Calculated properties

Crystal & Space group & System & Method & Remark & ⁴⁷Ti QCC [MHz] \\
\hline
antiferrodistortive strontium titanate & - & Ir_Ti, charge 0, spin 1/2, about C1 symmetry, nucleus: Ti with 6 O at 1.88 to 2.03 Å, 3.91 Å from the atom with the most spin, mean of 2 alike & r²SCAN on HSE06 geometries & not checked against measurements; some of the distortion may be the host's own & -6.08 \\
rutile titanium dioxide & - & Os_Ti, charge -1, spin 1/2, about C2h symmetry, nucleus: Ti with 6 O at 1.87 to 2.05 Å, 2.84 Å from the atom with the most spin, mean of 2 alike & PBEsol on HSE06 geometries & not checked against measurements & 11.7 \\
ordered Hf₀.₅Zr₀.₅O₂ & Pc, monoclinic & C_O-Ti_Hf, polar orthorhombic phase, Hf and Zr in alternate (001) planes, charge -1, spin 1/2, on the O site with 2 Hf and 1 Zr at a mean 2.11 Å, about C1 symmetry, nucleus: Ti with 1 C at 1.90 Å and 6 O at 2.06 to 2.42 Å, part of the defect, 1.9 Å from the atom with the most spin & DD-PBE0 on HSE06 geometries & not checked against measurements; this charge is never the stable one & -49.5 \\